Calculated properties

In₂SnS in I4̄2d, (001) biaxial strain, ε∥ = +1.5%, ε⊥ = 0
functional: r2SCAN
mean distance to the nearest neighbour: 2.722 Å
shortest distance from S to its first shell of neighbours: 2.694 Å
longest distance from S to its first shell of neighbours: 2.694 Å

SrSnF₆ in P312, [112̄0]–[11̄00] shear strain: +5.4%
functional: r2SCAN
mean distance to the nearest neighbour: 2.027 Å
shortest distance from Sn to its first shell of neighbours: 1.971 Å
longest distance from Sn to its first shell of neighbours: 1.975 Å

AlBP2 in R3m, +2% uniaxial strain along [0001], other dimensions held
functional: r2SCAN
mean distance to the nearest neighbour: 2.100 Å
shortest distance from Al to its first shell of neighbours: 2.274 Å
longest distance from Al to its first shell of neighbours: 2.413 Å

B11 TiCu, (100) biaxial strain, ε∥ = +2.4%, ε⊥ = 0
functional: r2SCAN
mean distance to the nearest neighbour: 2.619 Å
shortest distance from Cu to its first shell of neighbours: 2.574 Å
longest distance from Cu to its first shell of neighbours: 2.777 Å

Mg₂Zn₄S₃Se₃ in P2/m, in the Mg₂Cd₄S₃Se₃ lattice
functional: r2SCAN
mean distance to the nearest neighbour: 2.562 Å
mean distance from the Zn site to its 6 nearest neighbours: 2.757 Å

CdS in P3₂21, in the HgS lattice
functional: rev-vdW-DF2
mean distance to the nearest neighbour: 2.624 Å
mean distance from the Cd site to its 2 nearest neighbours: 2.624 Å

CaS3 in Aea2, on the lattice of SrS3
functional: r2SCAN
mean distance to the nearest neighbour: 2.297 Å
mean distance from the Ca site to its 9 nearest neighbours: 3.164 Å

tetragonal copper nitroprusside (FeCuC₅N₆O), (001) biaxial strain, ε∥ = +2.4%, ε⊥ = 0
functional: HSE06
mean distance to the nearest neighbour: 1.246 Å
longest distance from N to its first shell of neighbours: 1.154 Å

TiSe₂Br₂ in C2/m, in the ZrSe₂Br₂ lattice
functional: HSE06+D3
mean distance to the nearest neighbour: 2.482 Å
mean distance from the Ti site to its 8 nearest neighbours: 2.680 Å

SrLa₂Hg₃ in P4/mmm, [100]–[001] shear strain: +4.5%
functional: r2SCAN
mean distance to the nearest neighbour: 3.330 Å
shortest distance from La to its first shell of neighbours: 3.308 Å
longest distance from La to its first shell of neighbours: 3.420 Å

ordered Cd₀.₂₅Zn₀.₇₅S₀.₇₅Se₀.₂₅ in R3m, [0001]–[112̄0] shear strain: +3%
functional: HSE06
mean distance to the nearest neighbour: 2.387 Å
shortest distance from Se to its first shell of neighbours: 2.441 Å
longest distance from Se to its first shell of neighbours: 2.469 Å

La₂Ir₂Ag in Immm, in the La₂Ir₂Cu lattice
functional: r2SCAN
mean distance to the nearest neighbour: 2.788 Å
mean distance from the Ag site to its 4 nearest neighbours: 2.677 Å

Ru₂NiAl₃ in Cmmm, in the Ru₂PtAl₃ lattice
functional: r2SCAN
mean distance to the nearest neighbour: 2.566 Å
mean distance from the Ni site to its 14 nearest neighbours: 2.761 Å

Si₂Ge₃C in Imm2, (001) biaxial strain, ε∥ = +1%, ε⊥ = 0
functional: r2SCAN
mean distance to the nearest neighbour: 2.154 Å
shortest distance from Ge to its first shell of neighbours: 2.011 Å
longest distance from Ge to its first shell of neighbours: 2.412 Å

AgZn₂Ga in R3m, [11̄00]–[112̄0] shear strain: +3.38%
functional: r2SCAN
mean distance to the nearest neighbour: 2.708 Å
shortest distance from Ag to its first shell of neighbours: 2.722 Å
longest distance from Ag to its first shell of neighbours: 2.962 Å

Li₃Lu₂ScPt₃Sn₃ in Imm2, in the Li₃Lu₂ScPt₃Ge₃ lattice
functional: r2SCAN
mean distance to the nearest neighbour: 2.726 Å
mean distance from the Sn site to its first shell of neighbours: 2.838 Å